| crystal | symmetry | case | method | remark | result |
|---|---|---|---|---|---|
| Si vacancy near the SiO2/4H-SiC interface, with SiO2 on both polar faces | - | 3.2 Å from interface 1 toward the 4H-SiC bulk, Si face (0001) of 4H-SiC in contact with SiO2, C-coordinated site, CN = 4 | HSE06 | one site in one model; a metastable level; the defect moves or rebonds away from this site; this method missed its lab check | thermodynamic transition level ε(+1/0) relative to the 4H-SiC valence band maximum 2.29 eV; ε(+1/0) relative to the conduction band minimum of 4H-SiC, measured downward 0.84 eV; ε(+1/0) − E_VBM, a-SiO2 4.43 eV; trap level (+1/0) below E_C of a-SiO2 3.05 eV; thermodynamic transition level ε(0/-1) relative to the 4H-SiC valence band maximum 1.45 eV; ε(0/-1) relative to the conduction band minimum of 4H-SiC, measured downward 1.68 eV |
| H2O adsorbed on bare Cu(110) | - | coverage 0.93 per nm², intact | r2SCAN+rVV10 | - | shortest bond from adsorbate O to surface Cu 2.12 Å; largest O-H bond length change upon adsorption 0.010 Å |
| M-phase (P21/c) Hf0.5Zr0.5O2 (001) film with 6 layers of metal ions and vacuum on both sides | - | Hf and Zr ordered in alternating planes, 1 × (O → 2 F) per face per 27 Å² surface cell | HSE06 on r2SCAN+rVV10 geometries | this method missed its lab check; the k-mesh can miss a band edge | ionization energy from the bulk VBM at the surface with the higher vacuum level 8.47 eV; ionisation potential from the bulk valence band maximum at the lower-vacuum-level face 8.39 eV |
| strontium platinum arsenide (SrPt2As2) | P4/nmm | r2SCAN lattice parameters and atomic positions | r2SCAN + Boltzmann transport with a constant relaxation time | this method missed its lab check on Hall coefficients for a constant mean free path; so anisotropic that a polycrystal's value can lie far from the mean | ordinary Hall effect (OHE) coefficient in a weak a-axis magnetic field at 295 K (negative for electrons) 6.90 ×10⁻¹⁰ m³/C; 295 K low-field ordinary Hall coefficient (B along c, electrons negative, holes positive) -2.43 ×10⁻¹⁰ m³/C; ordinary ⟨R_H⟩ (295 K, B → 0, orientation average) 3.79 ×10⁻¹⁰ m³/C |
| gaseous GeS2 | - | name: germanium disulfide | binary-encounter-Bethe (BEB) theory on Hartree-Fock orbitals with an ωB97M-V threshold | - | maximum total electron ionization cross section σ_max 10.4 Å² |
| amorphous ternary oxide containing gallium and zinc in a mole ratio of 5 to 1 | - | Ga atom (neighbours O at 1.84, 1.86 and 1.89 Å; nearest metal Ga at 2.96 Å; 1.66 Å from the defect) with the most spin in its sphere at an O vacancy (charge +1; the missing O was bonded to 3 Ga; nearest metals Ga at 1.7 Å, Ga at 1.9 Å, Ga at 2.1 Å, Ga at 2.8 Å and Zn at 3.1 Å) | LAK on r2SCAN geometries | not checked against measurements; a learned potential made the glass; the isotropic part lacks core polarization; this form is never the stable one in HSE06 | isotropic hyperfine parameter for ⁶⁹Ga 1865 MHz; ⁶⁹Ga principal HFCC (smallest in magnitude) 1792 MHz; intermediate-magnitude ⁶⁹Ga A-tensor principal component 1793 MHz; principal ⁶⁹Ga hyperfine coupling constant of largest magnitude 2008 MHz |
| WOF4 + N2H4 → W(NH2NH)(OH)F4 (addition, gas phase) | - | - | ωB97X-D3(BJ) | - | W partial charge in the first reactant (Hirshfeld scheme) 1.01 e; length of the reacting H–N bond in the second reactant 1.02 Å; Mayer bond order (MBO) of the reactive H–N bond in the second reactant 0.99 |
| Mo | Im-3m | Si substituting for Mo at a ⟨100⟩ edge dislocation, ⟨100⟩(011) slip system, dislocation line along ⟨011⟩, one defect every 8.9 Å along the dislocation | PBEsol | - | d_NN(Si) in the bulk 2.71 Å; Lowdin charge of Si, bulk -0.33 e |
| H-covered 4H-SiC(0001) with bilayer steps | - | reaction SiHCl(g) + H* → SiH2Cl* (insertion in a surface bond) at a surface C atom at a step's edge, 2.62 nm² cell | transition-state theory on RPBE//r2SCAN+rVV10 | not checked against measurements | log₁₀ of the rate of crossing the barrier from the gas, per free site, in s⁻¹, at p = 1 Torr and T = 1100 °C -3.5; log₁₀ of the rate of crossing the barrier from the gas, per free site, in s⁻¹, at p = 1 Torr and T = 1350 °C -2.6; log₁₀ of the rate of crossing the barrier from the gas, per free site, in s⁻¹, at p = 1 Torr and T = 1600 °C -1.8 |
| an antiparallel bilayer of SnSe2 in AbC AcB stacking | - | under a vertical pressure of 8 GPa, sites lettered from the bottom, anions in capitals | HSE06 on r2SCAN+rVV10 geometries | not checked against measurements | VBM relative to the vacuum level above (at 0.39 of the way from Γ to K) -6.190 eV; projected weight of the highest-energy valence band state on layer 1 from the bottom 51 %; projected weight of the highest-energy valence band state on layer 2 from the bottom 49 %; CBM at M vs. vacuum (top surface) -5.085 eV; wavefunction weight on layer 1 from the bottom at the conduction band edge E_c 28 %; wavefunction weight on layer 2 from the bottom at the conduction band edge E_c 72 % |
| Rh(211) slab carrying adsorbed Rh(cyclo[CH2CHCHCHCHCH]) | - | - | optB88-vdW//rev-vdW-DF2 | the same calculation in rev-vdW-DF2 missed its lab check | formation energy (reference species: Rh(s), CH4(g), H2(g)) 4.22 eV |
| amorphous HfO2 surface with an OH density of 6.7 nm⁻² | - | reaction O-H* + Hf(NMe2)4 → O-Hf(NMe2)3* + HNMe2 (Hf(NMe2)4 = tetrakis(dimethylamido)hafnium) at a full inhibitor layer of (diethylamino)trimethylsilane (bound by SiMe3(NEt2) + H* → SiC3H9* + C4H11N; 2.5 per nm²), 10 Pa gas pressure, 1.19 nm² cell | transition-state theory on rev-vdW-DF2//r2SCAN+rVV10 | not checked against measurements; a surface atom is drawn up, over an unknown barrier; one patch of a glass that a learned potential made; the top may be a constrained point on the way into the layer; with estimated vibrations | log10(r_net / s⁻¹) per site at 150 °C, competing reactions neglected -16.0; log10(r_net / s⁻¹) per site at 250 °C, competing reactions neglected -14.0; log10(r_net / s⁻¹) per site at 350 °C, competing reactions neglected -12.6 |
| unsupported 5-cation-layer ZrO2 (101) slab cleaved from the tetragonal P42/nmc phase | - | orientation given for a 3.6 × 3.6 × 5.2 Å bulk cell, each surface carrying 1 adsorbed HF per 45 Å² | r2SCAN+rVV10 | not checked against measurements | average metal–OH bond length of surface μ_2-OH 2.24 Å; mean net Bader charge of OH bridging 2 cations at the surface -0.70 e |
| β-Ga2O3 (C2/m) with substitutional Sb_Ga at a concentration of 1.6×10²¹ cm⁻³ (4.17% of Ga sites) | - | neutral dopants periodically arranged on C_s sites with 6-fold oxygen coordination, undoped lattice constants from r2SCAN, SOC omitted | HSE06 on r2SCAN geometries | not checked against measurements; another form is close in energy, and other methods may prefer it | theoretical mean energy of the in-gap impurity band above the valence band maximum 2.72 eV; theoretical in-gap impurity band minimum (energy above the VBM) 2.41 eV; theoretical energy above the VBM of the top of the impurity band in the bandgap 2.80 eV; fractional occupancy f of the in-gap impurity band 100 %; percentage antimony character of the dopant-induced band in the gap 36 %; total projected weight of the in-gap impurity states on Sb's neighbors 52 % |
| F on O's site in amorphous In-Zn oxide (In:Zn = 2:1) | - | at an O site originally bonded to Zn at 1.90 Å, In at 2.05 Å, In at 2.08 Å | HSE06 | a learned potential made the glass; not checked against measurements; one site in one model; the ion has left its site, so it's more like an interstitial near a neutral vacancy; includes a lasting rearrangement of the glass | E_c − ε(−/+) -0.91 eV |
| La/Al co-doped SrTiO3 perovskite (1 La replacing Sr and 1 Al replacing Ti per 4 f.u.) | - | lowest arrangement found, (111) film clamped to the lattice of SrRuO3, space group P1, pseudocubic axes a ≤ b ≤ c, single domain at 0 K and fixed strain | PBEsol | the same calculation in r2SCAN+rVV10 missed its lab check; functionals disagree on how polar it is; for one orientation of the dopants; the cell is polar, so this may be a frozen ferroelectric's response; omits the quantum motion that keeps real SrTiO3 non-polar | orientationally averaged static dielectric constant 131; static out-of-plane permittivity 112; static ε_r (E ∥ a) 167; zero-frequency dielectric constant for E ∥ b 147; static permittivity ε_c 78.7 |